First-principles data

formula, space group, system, functional, result
beta-Si3N4, P63/m, "Ge on Si's site next to Si on N's site, charge +2, spin 1/2, on the N site with 3 Si at a mean 1.74 Å, about Cs symmetry", PBEsol on HSE06 geometries, net spin on all the Ge atoms 0.28 electrons; net spin on all the N atoms 0.36 electrons; net spin on all the Si atoms 0.36 electrons
rutile germania, P4_2/mnm, "oxygen divacancy (VO–VO), charge state +1, total spin 1/2, point group close to C2h", PBEsol on HSE06 geometries, net spin on all the Ge atoms 0.56 electrons; net spin on all the O atoms 0.43 electrons
cubic yttria, -, "N–Ge complex (NO–GeY), charge state +1, total spin 1/2, Y site with CN = 6 (avg. Y–O 2.28 Å), point group ≈ C1", HSE06, net spin on all the Ge atoms -0.01 electrons; net spin on all the N atoms 0.87 electrons; net spin on all the O atoms 0.14 electrons; net spin on all the Y atoms 0.01 electrons